Computed values

At the r2SCAN level, triclinic ZnWO4 (No. 1) shows an energy relative to the P2/c order of 109.8 meV/atom. According to PBEsol, BaSrHf2O6 (P4/mmm) has a volume of 14.0 Å³ per atom. According to HSE06, tetragonal CoNiAs (No. 129) (remark: doubtful: it includes the strain energy of another functional's geometry) has an energy of formation of -0.08 eV per atom. At the PET-OMat-S (machine-learned potential) level, monoclinic Ni3Al5 (No. 12) (-1.5% biaxial strain parallel to (001)) shows an energy relative to the unstrained cell of 2.775 meV/atom and a mean in-plane stress, positive in tension of -2.221 GPa.